According to HSE06, sodium lithium strontium hydride (NaLiSr2H6) (Fm-3m, no. 225) has a calculated smallest direct band-gap energy Eg,dir of 2.69 eV.
According to r2SCAN+rVV10, sodium zinc telluride (Na2ZnTe2) (C2/m, no. 12) has a D_calc of 3.43 g/cm³ and a cohesion energy of 2.56 eV per atom.